Computed values

Within r2SCAN, Ta2ZrN3 in P-62m is found to have a near-Fermi-level density of states (DOS, window half-width ≈ 0.2 eV) of 0.232 states/eV per atom. HfLiTeSe in R3m (at 8 GPa) was studied in PW91, where its near-Fermi-level density of states (DOS, window half-width ≈ 0.2 eV) equals 0.379 states/eV per atom and its mean Fermi speed equals 5.505 10⁵ m/s. cesium-I was studied in PBE, where its near-Fermi-level density of states (DOS, window half-width ≈ 0.2 eV) equals 1.280 states/eV per atom, its mean Fermi speed equals 5.447 10⁵ m/s, its shear modulus (VRH average) equals 0.62 GPa, its VRH Young's modulus equals 1.70 GPa, its elastic constant C11 equals 2.19 GPa and its elastic constant C12 equals 1.87 GPa. Experiment gives it a shear modulus of 0.647 GPa (A2 (bcc)), a Young's modulus of 1.75 GPa (bcc), a C11 of 2.47 GPa (bcc, single crystal, 78 K) and a C12 of 2.06 GPa (cubic, single crystal, 78 K). Within MS2, a nanosheet of MoReS4 (uniaxial ΔL/L0 = -0.5% along the in-plane direction orthogonal to a shortest lattice vector) is found to have a near-Fermi-level density of states (DOS, window half-width ≈ 0.2 eV) of 0.541 states/eV per atom. TaCd3 in Pm-3m ((001) biaxial strain, ε = -0.5%) was studied in SCAN, where its near-Fermi-level density of states (DOS, window half-width ≈ 0.2 eV) equals 0.340 states/eV per atom and its mean Fermi speed equals 5.734 10⁵ m/s. LiMgAuSn in F-43m was studied in PBEsol, where its near-Fermi-level density of states (DOS, window half-width ≈ 0.2 eV) equals 0.172 states/eV per atom and its mean Fermi speed equals 8.106 10⁵ m/s. TaMo2 in I4/mmm was studied in PBE, where its near-Fermi-level density of states (DOS, window half-width ≈ 0.2 eV) equals 0.431 states/eV per atom and its mean Fermi speed equals 7.613 10⁵ m/s. Within PBE, GaAlAsBi in R3m (-0.5% biaxial strain in the (11-20) plane) is found to have a near-Fermi-level density of states (DOS, window half-width ≈ 0.2 eV) of 0.089 states/eV per atom, a strain energy Es of 0.435 meV atom⁻¹ and an average in-plane normal stress (+ tensile, − compressive) of -0.468 GPa.